DFT results

The reaction OH* + phenol → OPh* + H2O (surface group's replacement) on hydroxyl-covered β-Ga2O3(010) surface bearing 5.8 terminal and 5.8 bridging OH groups nm⁻² (1.37 nm² cell) was studied in r2SCAN+rVV10, where its new Ga-O bond length in the product equals 1.89 Å.

Within r2SCAN+rVV10, the reaction Zr-O-H* + GaMe3 → Zr-O-GaMe2* + CH4 (next cycle's ligand exchange; following O-H* + ZrCl4 → O-ZrCl3* + HCl and then O-ZrCl3* + H2O → O-ZrCl2(OH)* + HCl and then O-ZrCl2(OH)* + H2O → O-ZrCl(OH)2* + HCl and then O-ZrCl(OH)2* + H2O → O-Zr(OH)3* + HCl; the grafted Zr is bonded to one O and one OH of the surface) on α-cristobalite SiO2(101) slab with 4.9 single Si–OH groups per square nanometer of surface (1.63 nm² cell) is found to have a newly formed Ga–O bond distance in the final state of 1.88 Å.